Calculated properties

* Ni7Pd2 in P-62m: GGA-PBEsol DOS near E_F (about ±0.2 eV) 1.871 states/eV per atom, spin polarization near the Fermi level -79.81 %, Hill shear modulus 38.46 GPa, Hill Young's modulus E_H 108.7 GPa, C11 289.0 GPa, C12 222.2 GPa
* La8As4Sb3P in I4/mmm, +3% uniaxial strain along [001]: PET-OMat-S+D3(BJ) (machine-learned potential) volume per atom 31.1 Å³/atom
* Y4ZrN5 in I4/m: PET-MAD-S 1.6 (machine-learned potential) (remark: without LO-TO splitting) highest phonon wavenumber at q = 0 (without LO–TO splitting) 486 cm-1
* CoCuAl in P3m1: GGA-PBEsol (remark: without LO-TO splitting) highest phonon wavenumber at q = 0 (without LO–TO splitting) 348 cm-1
* CH7F5N6O2S in P-1, under 1 GPa: rVV10 (remark: without LO-TO splitting) highest phonon wavenumber at q = 0 (without LO–TO splitting) 3560 cm-1
* HgIn4P4Te in R3m: PET-OMat-S (machine-learned potential) softest optical mode frequency at q = 0 (negative if unstable) 20.20 cm-1
* Rh2CoPtAl4 in R-3m, +2% biaxial strain in the (0001) plane, other dimensions held: DFT-LDA net magnetization 0.10 Bohr magnetons per atom
* tantalum(IV) sulfide in R-3m, under 2 GPa: rev-vdW-DF2 power reflection coefficient at 589 nm 33.21 %, real part of the complex refractive index at 589 nm 1.530, k at 589 nm 1.662, real part of the complex refractive index at 193 nm 2.487, k at 193 nm 2.244
* Mg2ScWO6 in R3, R3 atomic arrangement with 25% mixed pairs: r²SCAN DOS near E_F (about ±0.4 eV) 0.626 states/eV per atom, energy measured from that of the R3 ordering with an unlike-pair fraction of 100% 3.572 meV/atom
* In3Sb2As in I4/mmm, under uniaxial strain of +1.6% in the [110] direction: GGA-PBEsol DOS near E_F (about ±0.2 eV) 0.556 states/eV per atom, strain-induced change in total energy 1.710 meV/atom, longitudinal stress in uniaxial tension (+) or compression (−) 1.700 GPa
* Mn3Co5 in Pmm2, +4.5% biaxial strain in the (001) plane: GGA-PBEsol (remark: doubtful) a-axis lattice constant 2.528 Å, length of lattice vector b 8.117 Å, unit-cell parameter c 4.142 Å, crystal density 8.975 g cm⁻³, mean nearest-neighbor separation 2.422 Å, d_min(Co–first shell) 2.421 Å
* Zn4In2AsPN8 in Pm: r²SCAN computed band gap 1.63 eV